Within rev-vdW-DF2//r2SCAN+rVV10, the etch step (*O)2Si(OH)2 + HI(g) → (*O)2SiI(OH) + H2O(g) (HI replacing OH) on α-quartz SiO2(0001) with 9.7 geminal silanols per nm² (1.44 nm² cell) (remark: not checked against measurements) is found to have a ΔE_ads before reaction (negative if bound) of -0.20 eV, a reaction energy from the separated reactants to the separated products of 0.72 eV, a ΔE from separated reactants to adsorbed products, prior to desorption of 0.19 eV and an energy change on desorption of the gaseous product of 0.52 eV.

Within rev-vdW-DF2//r2SCAN+rVV10, the reaction GeCl2(g) + Cl* → GeCl3* (insertion in a surface bond) at a surface Si atom on Si(110) surface with Cl termination (1.25 nm² cell) (remark: not checked against measurements; includes the strain of a crowded layer) is found to have an adsorption energy of the reactant before it reacts (negative values mean binding) of -0.40 eV and an E_rxn (product vs. separated reactants) of 0.39 eV.